DFT results

ωB97M-V/SMD//B3LYP-D4 run on aqueous-phase reaction of HF₂⁻ and NH₄⁺ with the silicon cluster model SiH(OH)₂-SiH₃ that breaks the Si–Si bond, 1 M pre-complexed etchant, +3 explicit H2O, associative route (remark: this method missed its lab check) finished: electronic energy of the product complex relative to the isolated reactants = -171.0 kJ mol⁻¹
ωB97M-V/SMD//B3LYP-D4 run on aqueous cleavage of the Si-O bond of Si(OH)3-OC2H5 (a cluster model of deposited SiO2) by water (helped by H3PO4), associative attack at 1 molar etchant, with 3 more water molecules included explicitly (remark: this method missed its lab check) finished: electronic energy of the product complex relative to the isolated reactants = -57.7 kJ mol⁻¹
ωB97M-V/SMD//B3LYP-D4 run on acid hydrolysis of the Al–O bond in the Al₂O₃ cluster model Al(OH)₂(H₂O)-OAl(OH)₂(H₂O) by aqueous H₃O⁺, hydrolytic pathway, 1 M etchant, 3 added explicit waters (remark: this method missed its lab check; includes the metal's uptake of water; the metal may hold too few waters; forms with a further bridge, which can be much lower, were left out) finished: electronic energy of the product complex relative to the isolated reactants = -113.9 kJ mol⁻¹
ωB97M-V/SMD//B3LYP-D4 run on the aqueous cleavage of the Hf-O bond of Hf(OSiH3)2(OH)-OSiH3 (a cluster model of a silicate of Hf) by H3PO4, 3 further explicit waters, etchant at 1 mol/L, a path on which the metal first binds the new group (remark: this method missed its lab check; includes the metal's uptake of water; the metal may hold too few waters; forms with a further bridge, which can be much lower, were left out) finished: electronic energy of the product complex relative to the isolated reactants = -141.3 kJ mol⁻¹
ωB97M-V/SMD//B3LYP-D4 run on Si-N bond-breaking reaction in wet etching of silicon nitride (modeled as a Si(NH₂)₂(OH)-N(SiH₃)₂ cluster) by aqueous HF₂⁻ with NH₄⁺, 1 M pre-complexed etchant, +3 explicit H2O, associative route (remark: this method missed its lab check) finished: electronic energy of the product complex relative to the isolated reactants = -124.1 kJ mol⁻¹
ωB97M-V/SMD//B3LYP-D4 run on the aqueous cleavage of the Si-Si bond of Si(SiH3)(OH)2-SiH3 (a cluster model of silicon) by F⁻, 6 further explicit waters, etchant at 1 mol/L, associative path (remark: this method missed its lab check) finished: electronic energy of the product complex relative to the isolated reactants = -145.4 kJ mol⁻¹
ωB97M-V/SMD//B3LYP-D4 run on hydrolysis of the In–As bond in the InAs cluster model In(OH)₂(H₂O)-AsH₂ by H2O in aqueous solution, 1 extra explicit H2O, pure water, hydrolysis (remark: this method missed its lab check; a structure keeps a stray imaginary mode; includes the metal's uptake of water; the metal may hold too few waters) finished: electronic energy of the product complex relative to the isolated reactants = 18.7 kJ mol⁻¹